First-principles data

Formula; Space group; Functional; Orbital-resolved DOS at EF for Sr 4d (eV⁻¹ per Sr atom); Orbital-resolved DOS at EF for Pd 4d (eV⁻¹ per Pd atom); Orbital-resolved DOS at EF for Ag 4d (eV⁻¹ per Ag atom); Orbital-resolved DOS at EF for Zn 3d (eV⁻¹ per Zn atom)
SrPdAgZn; R3m; r²SCAN; 0.51; 0.16; 0.035; 0.009